Computed values

NbGeAs in I4mm; DFT-PBEsol (remark: without LO-TO splitting); top optical phonon: 233 cm⁻¹
CoTe5 in P2/m; HISS (remark: doubtful: it relaxed to a cell whose proportions differ from the given one's by over 8%; without LO-TO splitting); top optical phonon: 247 cm⁻¹